We ran PBEsol on hexagonal NbCoGa intermetallic (P-62m) (at the lattice parameters of NbCoSn) and found that its calculated energy band gap is 0.0 eV.
We ran r2SCAN on trigonal zirconium niobium gallium carbide (Zr₃NbGa₂C₂) (P3m1) and found that its volume per atom is 16 Å^3/atom.
When orpiment (arsenious sulfide) (-3.6% strain applied along the [001] axis) is calculated with evGW0@r2SCAN, the calculated minimum direct band gap is 3.216 eV. As measured, unstrained As2S3 (phase not stated) has a smallest direct gap of 2.9 eV (single crystal, 10 K, strong direct-transition edge, optical absorption).
When hexagonal Cu₂NBr (P-6m2) (at the lattice parameters of Cu₂NI) is calculated with PBEsol, the average distance from each atom to its closest neighbor is 2.044 Å and the average distance from the Br site to its first coordination shell is 2.127 Å.
We ran PBEsol on orthorhombic ordered In₀.₅Al₀.₅N (Pca2₁) and found that its direction-averaged hole mass mh (harmonic mean) is 0.581 m₀.
We ran r2SCAN+D3(BJ) on orthorhombic C₅H₇Cl₂N₅ (Pnma) and found that its average electron effective mass is 2.28 m₀.
When rhombohedral Lu₈O₈H₇F (R3m) (at 15 GPa) is calculated with HSE06, the lattice parameter along the a axis is 7.184 Å, the c-axis length is 17.45 Å, the crystallographic density Dx is 9.925 g cm⁻³, the average distance from each atom to its closest neighbor is 2.130 Å, the min. H–1NN distance is 2.124 Å and the first-shell H bond distance (max.) is 2.542 Å.
We ran PBEsol on tetragonal calcium tantalum cobalt silicide (Ca₂TaCo₄Si₃) (P-4m2) and found that its formation energy per atom is -0.5 eV atom⁻¹.